Calculated properties

Formula & Space group & Case & Theory & Remark & Electron work function [eV] \\
\hline
Ni$_3$In$_2$ & P6$_3$/mmc & (10$\bar{1}$0) surface, film 9.0 angstroms in thickness & HSE06 & - & 4.09 \\
TaIrCo & P6$_3$/mmc & (10$\bar{1}$0) surface, film 11.0 angstroms in thickness & vdW-DF-cx & - & 3.97 \\
Ti2TaRh3 & P4/mmm & (110) surface, 8.2 Å film & HSE06 & - & 4.20 \\
Sr$_2$Ir & - & (110) thin film, roughly 8 angstroms thick & rev-vdW-DF2 & - & 3.06 \\
V4MnAl & P4/mmm & (110) surface, 8.4 Å film & MS-B86bl & - & 4.58 \\
PtNi$_2$Si$_3$ & R3m & (11$\bar{2}$0) surface, film 7.4 angstroms in thickness & HSE12 & doubtful: the cells may differ in a second way, such as a distortion that only some of them made, so their differences needn't come from the stated change & 4.93 \\
MgCo$_4$Ge$_6$ & I$\bar{4}$2m & (001) surface, film 12.9 angstroms in thickness & r²SCAN & - & 5.02 \\
NbRu5Al4 & P4/mmm & (101) surface, 8.9 Å film & r²SCAN & - & 4.02 \\
SrAg2Al2 & I4/mmm & (100) surface, 8.7 Å film & rev-vdW-DF2 & - & 3.74 \\
Mn$_2$Co$_3$Al & Cmmm & (100) surface, film 7.9 angstroms in thickness & HISS & - & 4.26 \\
Ti$_4$AlSiN$_2$ & P$\bar{6}$m2 & (11$\bar{2}$0) surface, film 4.4 angstroms in thickness & HSE12s & - & 3.45 \\
VO & P4/nmm & (100) surface, film 4.2 angstroms in thickness & r²SCAN & - & 3.52 \\